Computed values

CaCo₄In₆ (I4̄2m, No. 121) / r2SCAN / nearest neighbours (Co–Co) 2.36 Å / nearest neighbours (Co–In) 2.61 Å / nearest neighbours (Ca–In) 3.25 Å
Ni₃PtAl₄ (R3, No. 146) / r2SCAN / states at Fermi level with spin-orbit coupling 0.23 per eV per atom / cohesive energy with spin-orbit coupling 4.90 eV/atom
Sr₂AuF₆ (Cmce, No. 64) / r2SCAN / nearest neighbours (Au–F) 2.11 Å / nearest neighbours (Sr–F) 2.48 Å
Fr3TiTe3 (C2/m) / r²SCAN+rVV10 / sizes of spin moments (with spin-orbit coupling, Ti) 0.47 μB
NaBiNiO4 (Imma) / r²SCAN+U shifted to the HSE06 gap / refractive index at long wavelengths 2.06 / electronic permittivity 4.23 / refractive index at 589 nm 2.16 / birefringence at long wavelengths 0.182 / birefringence at 589 nm 0.213 / onset of direct absorption at 1 per μm 2.92 eV
Sr₂CdPtO₆ (P2₁/c, No. 14) / r2SCAN / net moment 0.20 μB per atom
Ba6Os2ON6 (R-3), 189Os Mössbauer spectrum / r2SCAN / isomer shift against a source of ¹⁸⁹Ir (Os) -2.71 mm/s
Gd₃Cu₃Sb₄ (I4̄3d, No. 220) / r2SCAN / electron density of states mass 0.23 m_e / effective density of conduction states at 300 K 2.8e+18 per cm³ / distance to the next conduction band of its spin 0.00 eV / distance to the conduction bottom of the other spin 0.08 eV / hole mass 0.64 m_e / hole density of states mass 1.2 m_e
Ra₂B₂O₅ (P1̄, No. 2) / r2SCAN / energy of formation -2.89 eV per atom
CsRe(H3PO4)(HPO4)2 (P-1) / r2SCAN / nearest neighbours (H–O) 0.99 Å / nearest neighbours (P–O) 1.50 Å / nearest neighbours (Re–O) 2.01 Å / nearest neighbours (Cs–O) 3.10 Å
Ca2Zn5Si3 (P4mm) / r2SCAN / reflectance (450 nm) 54 % / reflectance (550 nm) 46 % / reflectance (633 nm) 46 % / reflectance (650 nm) 46 %
V₃NiAu (I4mm, No. 107) / r2SCAN / volume 13.6 Å³ per atom